r2SCAN+rVV10 with HSE06 band edges gives P63mc aluminum nitride (10-10) contacted by P63/mmc cobalt(10-11) (remark: this method failed a lab check: a barrier's change between two metals on one substrate) an electron barrier of 2.74 eV and a hole barrier of 2.90 eV.

r2SCAN+rVV10 with HSE06 band edges predicts that I4/mmm barium orthoplumbate (110)/F-43m cadmium telluride (110) has a valence offset (film less substrate) of -1.65 eV and a conduction offset (film less substrate) of -0.534 eV.

HSE06 + spin-orbit coupling gives In0.25Ga0.75N/In0.125Ga0.875N on GaN(10−10) (remark: this method failed a lab check: barrier for holes) a hole barrier from the first layer into the second of 0.0539 eV.

r2SCAN meta-GGA gives HfNb2S3 [P-62m] a volume of 16.1 Å³/atom.

r2SCAN+rVV10 with HSE06 band edges predicts that F-43m ScNiSb(100) contacted by Fd-3m dititanium carbide (100) (remark: this method failed a lab check: a barrier's change between two metals on one substrate) has an electron barrier of 0.204 eV and a hole barrier of 0.156 eV.

r2SCAN+rVV10 gives P-6m2 molybdenum phosphide (10-11) deposited on R-3m boron(10-11) a shortest distance across of 2.08 Å.

r2SCAN+rVV10 gives Fm-3m silver(100) deposited on P21/c tantalum oxynitride (11-1) (remark: this method failed a lab check: work of separation) a work of separation of 0.944 J/m².

r2SCAN+rVV10 with HSE06 band edges gives I4/mcm thallium indium diselenide (211) contacted by Pbcn FeAl3Si2(001) (remark: this method failed a lab check: a barrier's change between two metals on one substrate) an electron barrier of -0.106 eV and a hole barrier of 1.05 eV.